{"formula": "Ba2ZrHfO6", "sg": "P4/mmm, No. 123", "xc": "GGA-PBEsol", "remark": "doubtful", "harmonic average of the effective mass of holes over crystal directions [m0]": 1.157}
{"formula": "ordered Ge0.25Si0.75O2", "sg": "P-4m2, No. 115", "xc": "GGA-PBE", "remark": "doubtful", "harmonic average of the effective mass of holes over crystal directions [m0]": 1.868}
{"formula": "La2ScAlO6", "sg": "Fm-3m", "xc": "GGA-PBEsol", "remark": "doubtful", "harmonic average of the effective mass of holes over crystal directions [m0]": 0.989}
{"formula": "ZrSiC2", "sg": "P6_3mc, No. 186", "xc": "SCAN", "harmonic average of the effective mass of holes over crystal directions [m0]": 0.733}
{"formula": "K4AlTaCl12", "sg": "R-3m, No. 166", "xc": "GGA-PBEsol", "harmonic average of the effective mass of holes over crystal directions [m0]": 2.058}
{"formula": "strontium iodide (SrI2)", "sg": "Fm-3m, No. 225", "case": "+1.5% biaxial strain in the (001) plane", "xc": "GGA-PBE", "harmonic average of the effective mass of holes over crystal directions [m0]": 0.631, "strain energy [meV/atom]": 2.245, "avg. in-plane stress (+ = tension) [GPa]": 0.765}
{"formula": "HfZrSi2O8", "sg": "I-4m2, No. 119", "case": "-1.5% biaxial strain in the (110) plane", "xc": "GGA-PBEsol", "harmonic average of the effective mass of holes over crystal directions [m0]": 2.181, "strain energy [meV/atom]": 5.316, "avg. in-plane stress (+ = tension) [GPa]": -5.153}
{"formula": "indium monosulfide (InS)", "sg": "P6_3mc, No. 186", "xc": "r2SCAN+D3(BJ)-ATM", "harmonic average of the effective mass of holes over crystal directions [m0]": 0.355}
{"formula": "MgCaCl2Br2", "sg": "Cm", "xc": "PBE+D3(BJ)", "harmonic average of the effective mass of holes over crystal directions [m0]": 1.281}
{"formula": "rhombohedral germanium telluride", "case": "+1.6% biaxial strain in the (11-20) plane", "xc": "r²SCAN", "harmonic average of the effective mass of holes over crystal directions [m0]": 0.197, "strain energy [meV/atom]": 2.812, "avg. in-plane stress (+ = tension) [GPa]": 1.073, "measured": "GeTe (R3m): hole mass = 0.3 m_e (2e+20 carriers per cm³, density-of-states)"}
{"formula": "h-boron nitride", "sg": "P6_3/mmc, No. 194", "xc": "LDA", "remark": "doubtful", "harmonic average of the effective mass of holes over crystal directions [m0]": 0.893}
{"formula": "ScGe2SbS5", "case": "2D sheet, +0.5% biaxial strain in its plane", "xc": "SCAN", "harmonic average of the effective mass of holes over crystal directions [m0]": 0.590}